First-principles data

Q: What does r2SCAN+rVV10 give for the band of the rock of SiH2 bonded to Cl and Ge (one mode per cell) at the reacting site after the step SiH3Cl(g) → SiH2Cl* + H* (at neighbouring atoms of two dimers in one row (bare Si and bare Ge)) on bare Si(001) slab with the (2×1) reconstruction (2.4 nm² surface cell) (remark: the product may have lower forms)?
A: The contrib. of named motion to band is 79 %.

Q: What does HSE06 on r2SCAN geometries give for an O atom (bonded to 2 In and 1 Ga; 2.89 Å from the defect) at an O vacancy with one H 3.8 Å away (charge -1; as H on metal; the missing O was bonded to 1 Ga and 2 Zn; the metals nearest to the vacant site are In at 1.6 Å, In at 1.8 Å, Zn at 1.9 Å, Zn at 3.5 Å and In at 3.6 Å) in amorphous In-Ga-Zn oxide (In:Ga:Zn = 5:1:3) (remark: such values missed their lab check; a learned potential made the glass; it may ionize in a larger cell; metals trap two of the electrons, and in HSE06 such forms are almost never as stable as charge +1)?
A: The ¹⁷O C_Q is -3.50 MHz.